DFT results

* α-Al2O3 [R-3c], C on O's site next to Ge on Al's site, in its lowest form at each charge: hybrid DFT (HSE06) (remark: the supercell may bias an open shell's anisotropy; not checked against measurements) transition level above the valence band top at a hydrostatic volume change of -1.5% (+1/0) 2.747 eV, transition level above the valence band top at a hydrostatic volume change of +1.5% (+1/0) 2.739 eV, transition level above the valence band top at -2% biaxial strain in the (001) plane (+1/0) 2.774 eV, transition level above the valence band top at +2% biaxial strain in the (001) plane (+1/0) 2.519 eV, transition level above the valence band top at -1% strain under uniaxial stress along [100] in the most favourable orientation (+1/0) 2.745 eV, transition level above the valence band top at +1% strain under uniaxial stress along [100] in the most favourable orientation (+1/0) 2.697 eV
* CaF2 (calcium fluoride) [Fm-3m, #225], complex formed by a vacancy on the calcium sublattice and lanthanum substituting for calcium, lowest-energy configuration for each charge state: hybrid DFT (HSE06) (remark: the supercell may bias an open shell's anisotropy; not checked against measurements) transition level above the valence band top at a hydrostatic volume change of -1.5% (0/-1) 1.486 eV, transition level above the valence band top at a hydrostatic volume change of +1.5% (0/-1) 1.405 eV, transition level above the valence band top at -2% biaxial strain in the (001) plane in the most favourable orientation (0/-1) 1.468 eV, transition level above the valence band top at +2% biaxial strain in the (001) plane in the most favourable orientation (0/-1) 1.316 eV, transition level above the valence band top at -1% strain under uniaxial stress along [110] in the most favourable orientation (0/-1) 1.443 eV, transition level above the valence band top at +1% strain under uniaxial stress along [110] in the most favourable orientation (0/-1) 1.437 eV